Calculated properties

When the C_B–V_B complex in zinc blende boron nitride (charge +1, spin 3/2, about Cs symmetry, nucleus: B with 4 N at 1.53 to 1.57 Å, 3.08 Å from the atom with the most spin, mean of 2 alike) is calculated with DD-PBE0 on HSE06 geometries (remark: the sign means little, as η is near 1), the quadrupole coupling eQVzz/h of ¹¹B is 0.23 MHz.